Calculated properties

Task: estimate the r2SCAN result for La2Au3InGa4 [P-4m2].
Answer: Ga 4p electron count per atom (filled states) 2.3 and gallium 4p band centre (filled states only, Fermi level at zero) -3.04 eV